Calculated properties

compound	space group	system	method	remark	result
V_N + 2H defect close to the interface of Si3N4 on the polar faces of GaN	-	1.5 Å into the amorphous Si3N4 from interface 1, the Ga face, (0001), of GaN against Si3N4	r²SCAN	one site in one model; the defect moves or rebonds away from this site; not checked against measurements	passivation energy gain relative to 2 free H atoms (positive = bound), for charge +1 both with and without the added atoms 5.86 eV; passivation energy gain relative to 2 free H atoms (positive = bound), for charge -1 both with and without the added atoms 4.86 eV; E_bind (positive = bound) referenced to 2 H atoms in vacuum, EF = (E_VBM + E_CBM)/2 of GaN 5.86 eV; binding energy relative to 2 atomic H (positive if bound), EF = E_VBM + Eg of GaN 4.86 eV
amorphous In-Ga-Zn oxide (In:Ga:Zn = 2:1:2)	-	O atom (neighbours Ga at 1.88 Å (which has 4 O), Zn at 1.92 Å (3 O), In at 2.06 Å (4 O); 2.83 Å from the defect) at an O vacancy (charge +2; the missing O was bonded to 2 In and 1 Zn; nearest metals In at 2.2 Å, In at 2.3 Å, Zn at 2.5 Å, Zn at 2.9 Å and Ga at 3.5 Å), 1 eV broadening, energy scale calibrated to ZnO's measured peak	LAK with a full core hole on r²SCAN geometries	such values missed their lab check; a learned potential made the glass	O K-edge XANES onset energy at σ = 0.25 Mb 532.11 eV; centre of gravity of the oxygen K-edge X-ray absorption spectrum over 528–548 eV 538.14 eV; energy of the 1st of 2 peaks in the oxygen K-edge X-ray absorption spectrum 535.6 eV; O K-edge photoabsorption peak location (no. 2 of 2) 545.7 eV
MoC	P-6m2	Na migration by the interstitial mechanism	r²SCAN	-	q_Bader(Na) at the transition state 0.67 e; local magnetic moment on Na in the transition state 0 μ_B; transition-state relaxation volume 15.1 Å3; shortest Na-C interatomic distance at the saddle point 1.98 Å; shortest Na-Mo interatomic distance at the saddle point 2.23 Å
amorphous 5:1:6 indium-gallium-zinc oxide	-	O atom (bonded to 3 In and 1 Zn; 3.57 Å from the defect) at an O vacancy holding one H (charge +1; as H on metal; the missing O was bonded to 3 In and 1 Ga; nearest metals Ga at 1.7 Å, In at 2.4 Å, In at 2.4 Å, In at 2.8 Å and Zn at 3.5 Å)	LAK on r²SCAN geometries	such values missed their lab check; a learned potential made the glass; the sign means little, as η is near 1	oxygen-17 quadrupolar coupling C_Q -2.30 MHz
an extra F atom in amorphous W36Si14N50	-	in one cell, at the highest saddle of the easiest endless path, with nearby atoms W 2.11, N 2.20, N 2.25, W 2.29, N 2.30, W 2.48 Å away	r²SCAN	a learned potential made the glass	imaginary vibrational wavenumber of the fluorine atom in a frozen host matrix, lowest of three modes 178 cm-1; F vibrational frequency (host atoms fixed, middle of three modes) 423 cm-1; highest of the three F vibrational frequencies with host atoms fixed 475 cm-1
amorphous Ga-Zn oxide (Ga:Zn = 1:1)	-	O atom (neighbours Ga at 1.84 Å (which has 4 O), Ga at 1.86 Å (4 O), Zn at 1.98 Å (4 O)), defect-free, quenched sample 7, 1 eV broadening, energy scale calibrated to ZnO's measured peak	r²SCAN with half a core hole	such values missed their lab check; a learned potential made the glass	O K-edge XANES onset energy at σ = 0.25 Mb 532.98 eV; centre of gravity of the oxygen K-edge X-ray absorption spectrum over 528–548 eV 539.20 eV; energy of the 1st of 2 peaks in the oxygen K-edge X-ray absorption spectrum 534.6 eV; O K-edge photoabsorption peak location (no. 2 of 2) 537.8 eV
amorphous In-Zn oxide (In:Zn = 1:3)	-	Zn atom (neighbours O at 2.01, 2.04, 2.05 and 2.13 Å; H at 1.76 Å; nearest metal Zn at 2.78 Å; 1.76 Å from the defect) at an O vacancy holding one H (charge +1; as H on metal; the missing O was bonded to 1 In and 3 Zn; nearest metals Zn at 1.8 Å, Zn at 2.0 Å, In at 2.4 Å, Zn at 2.5 Å and Zn at 3.0 Å)	r²SCAN ΔSCF	not checked against measurements; a learned potential made the glass; without the cell's charged background, about 0.2 eV higher per unit of positive charge	Zn 2p core-level binding energy shift relative to the Zn average in the defect-free film 0.16 eV
C on Si's site near the interface of SiO2 on the polar faces of 4H-SiC (model 3)	-	1.7 Å into the amorphous SiO2 from interface 1, the Si face, (0001), of 4H-SiC against SiO2, at a site bonded to 4 O	HSE	one site in one model; one charge is only metastable; this method missed its lab check	0/-1 CTL referenced to the 4H-SiC VBM 4.34 eV; EC − E(0/-1) for 4H-SiC -1.21 eV; (0/-1) charge transition level above the VBM of amorphous SiO2 6.92 eV; EC − Et (0/-1, a-SiO2) 0.56 eV; 0/-2 CTL referenced to the 4H-SiC VBM 3.33 eV; EC − E(0/-2) for 4H-SiC -0.19 eV
amorphous 2:3:1 indium-gallium-zinc oxide	-	O atom (of a hydroxyl; neighbours Ga at 1.88 Å (which has 4 O), In at 2.15 Å (6 O); H at 0.988 Å; 0.99 Å from the defect) at interstitial H (charge +1; as a hydroxyl; nearest metals Ga at 2.4 Å, In at 2.5 Å, Ga at 2.5 Å, Ga at 2.8 Å and Ga at 3.0 Å)	HSE06 ΔSCF on r²SCAN geometries	a learned potential made the glass; includes a lasting rearrangement of the glass; without the cell's charged background, about 0.2 eV higher per unit of positive charge	O 1s core-level binding energy shift relative to the O average in the defect-free film 1.66 eV
adsorbate-free Mo(110) surface	-	ordered monolayer of the alcohol C10H5F17O (R-OH → RO* + ½ H2, R = 1H,1H,2H,2H-perfluorodecyl), 2.86 molecules per nm², 1 per cell	r²SCAN+rVV10 on rev-vdW-DF2 geometries	not checked against measurements	monolayer formation energy per molecule from the uncoated substrate and the vapor (negative values favorable) -2.67 eV; work function of the bare surface 4.76 eV
single Si vacancy in the near-interface region of Al2O3 on (001)-oriented Si	-	8.6 Å into the Si from interface 2, the lower (001) face of Si against Al2O3, at a site bonded to 4 Si, Fermi level at the VBM of Si, against Si	r²SCAN	one site in one model; a nearby site is lower; a lower state of another sort isn't counted; not converged with the cell's size; not checked against measurements	E^f (q = -2) 5.36 eV
H loss from Si3H8* to give SiH3SiH2SiH2* and H* on the Si-terminated (110) facet of Mo3Si already carrying 8.9 Cl adatoms per nm²	-	1.35 nm² cell	rev-vdW-DF2	this method missed its lab check on clean surfaces' barriers; the barrier may be too high, as the path starts above the reactants' lowest state; the saddle has no imaginary mode on a rigid slab; the layer rearranges into a higher form than its reference, and a lower one may exist; the barrier may be too low, as DFT didn't follow the whole path; it binds differently on the clean surface	transition-state energy relative to that on the clean surface, both referenced to the gas phase 3.15 eV
zero-bias MIM junction of FE Hf0.5Zr0.5O2(001) (Pca2_1) with W(110) on both sides	-	8 cation planes thick, ordered alloy, bcc W strained to fit the film, single domain, polarization counted from cubic fluorite, with Ge in place of all the outermost cations at its top interface, polarized away from the top interface	r²SCAN+rVV10	not checked against measurements	average out-of-plane polar cation–anion displacement in the bulk 0.29 Å
an As vacancy near the interface of Al2O3 on As-terminated In0.5Ga0.5As(001)	-	3.8 Å into the In0.5Ga0.5As from interface 1, the upper As-terminated (001) face of In0.5Ga0.5As against Al2O3, at a site bonded to 2 Ga + 2 In	HSE	one site in one model; one charge is only metastable; includes a wider rearrangement of the stack; this method missed its lab check	(+2/+1) charge transition level above the VBM of amorphous Al2O3 3.37 eV; EC − Et (+2/+1, a-Al2O3) 2.07 eV; defect transition level (+1/0) above EV of In0.5Ga0.5As 0.59 eV; thermodynamic transition level (+1/0), energy below the conduction band edge of In0.5Ga0.5As -0.07 eV; (+1/0) charge transition level above the VBM of amorphous Al2O3 4.66 eV; EC − Et (+1/0, a-Al2O3) 0.78 eV
Al2 Pt1	Fm-3m	Ni_Pt center, rich limits set by the pure elements or spontaneous vacancies, ignoring other compounds	PBEsol on r²SCAN geometries	not checked against measurements	heat of solution of bulk nickel at the Pt-rich limit 1.37 eV; heat of solution of bulk nickel at the Al-rich limit -1.22 eV
α-quartz SiO2	P3221	As on Si's site next to Ga on Si's site, in its lowest form at each charge	DD-r²SCAN	the pair may not be bound; not checked against measurements	lowest principal value of the force dipole tensor at defect charge q = -2, Fermi level at the top of the valence band (positive when it dilates the crystal) -1.5 eV; middle eigenvalue of the elastic dipole tensor, charge state -2, EF at the valence band maximum (positive for lattice expansion) 4.1 eV; highest elastic dipole principal value for the defect with charge -2, Fermi level at the top of the valence band (expansion positive) 15.8 eV
AlH2Cp adsorbed on Al/Cu-terminated θ-CuAl2(101)	-	-	r²SCAN+rVV10//rev-vdW-DF2	the same calculation in rev-vdW-DF2 missed its lab check	formation energy (against AlH2Cp(g)) -1.81 eV; formation energy relative to Al(s), CH4(g) and H2(g) 5.60 eV
Al3 Zr1	I4/mmm	D023 structure, in tension along [100], other stresses relaxed	r²SCAN	-	deformation energy ΔE at 1% strain in tension 1.1 meV/atom; deformation energy ΔE at 2.5% strain in tension 6.6 meV/atom; deformation energy ΔE at 5% strain in tension 25.5 meV/atom; deformation energy ΔE at 7.5% strain in tension 55.1 meV/atom; deformation energy ΔE at 10% strain in tension 93.7 meV/atom
oxygen diffusion along the (11-24)[1-100] symmetric tilt grain boundary in hexagonal close-packed ruthenium	-	-	RPBE	the same calculation in r2SCAN missed its lab check	ΔE_seg (reference: most stable solute site in bulk Ru, negative = segregation favored) -1.82 eV
amorphous In-Ga-O with In:Ga = 1:2	-	O atom (bonded to 1 In and 3 Ga at 1.90 to 2.59 Å), defect-free, quenched sample 3	r²SCAN	such values missed their lab check; a learned potential made the glass	oxygen-17 quadrupolar coupling C_Q 3.90 MHz; EFG asymmetry parameter η 0.29
sapphire (Al2O3)	-	Cu_Al center, net spin 1 μB at charge -1 and 0 μB at charge -2	HSE	such values missed their lab check	ΔE_rel at q = -1, initial geometry q = -2 1.60 eV; Huang–Rhys factor in charge state -1, starting from the geometry of charge state -2 41; effective phonon energy ħΩ in charge state -1, along the -1/-2 configuration coordinate 32 meV; ΔE_rel at q = -2, initial geometry q = -1 1.53 eV; Huang–Rhys factor in charge state -2, starting from the geometry of charge state -1 49; effective phonon energy ħΩ in charge state -2, along the -1/-2 configuration coordinate 25 meV
wurtzite ZnO	-	Ru_Zn center, charge 0, spin 2, about Cs symmetry, nucleus: O with 3 Zn at 1.95 to 1.96 Å and 1 Ru at 2.19 Å, 2.19 Å from the atom with the most spin, mean of 2 alike	r²SCAN on HSE06 geometries	-	oxygen-17 quadrupole coupling constant (QCC) -0.89 MHz; site spin magnetisation (Voronoi-cell integration) 0.135 electrons
surface formed by adsorbing HCl on bare Cu2O(111) at an areal density of 14.5 nm⁻²	-	removal of one surface atom as H2O(g), 1.24 nm² cell	HSE06//r²SCAN+rVV10	not checked against measurements; a rebuilt layer, which a real surface needn't reach; an upper bound	energy required for removal at the least strongly held site found, any ligands being taken from the surface 0.74 eV
Pt substituting for one Si atom in the top layer of Si/Ti-terminated Ti5Si3(0001)	-	-	r²SCAN+rVV10 on rescaled rev-vdW-DF2 geometries	the same calculation in rev-vdW-DF2 missed its lab check on pure metals; the slab may have a lower magnetic state	substitution energy of Pt for Si relative to bulk Pt and bulk Si 0.32 eV; segregation energy relative to the equivalent site 5.1 Å below the surface (negative if this site is favored) -0.12 eV